cubic SrZrO3 (Pm-3m), +3% biaxial strain in the (111) plane by MACE-MPA-0 (machine-learned potential) -> energy relative to the unstrained cell 21.45 meV/atom, mean in-plane stress, positive in tension 7.580 GPa
ordered Ga0.75Al0.25As (Pmm2), +3% uniaxial deformation along [100] by GFN1-xTB (tight binding) -> energy relative to the unstrained cell 4.406 meV/atom, uniaxial stress, positive in tension 2.016 GPa
Hf2SnSiO8 (I-4m2), under biaxial strain of -1% in the (100) plane by DFT (PBE) -> energy relative to the unstrained cell 3.418 meV/atom, mean in-plane stress, positive in tension -4.385 GPa
Hf3GeO8 (P-43m), under biaxial strain of +2% in the (111) plane, other dimensions fixed by DFT (PBE) -> energy relative to the unstrained cell 12.45 meV/atom, mean in-plane stress, positive in tension 9.145 GPa
PbCl2 (Fm-3m), uniaxial ε_[110] = +3%, ε⊥ = 0 by DFT (PBEsol) -> energy relative to the unstrained cell 4.429 meV/atom, uniaxial stress, positive in tension 1.665 GPa
MgInAlO4 (R3m), +1.2% uniaxial deformation along [0001] by SevenNet-l3i5 (machine-learned potential) -> energy relative to the unstrained cell 0.936 meV/atom, uniaxial stress, positive in tension 2.183 GPa
Pb3STe2 (I4/mmm), under biaxial strain of -1.6% in the (001) plane by DFT (PBE) -> energy relative to the unstrained cell 6.266 meV/atom, mean in-plane stress, positive in tension -1.969 GPa
MgGeN2 (R-3m), under biaxial strain of +2% in the (0001) plane, other dimensions fixed by DFT (PBEsol) -> energy relative to the unstrained cell 12.70 meV/atom, mean in-plane stress, positive in tension 10.25 GPa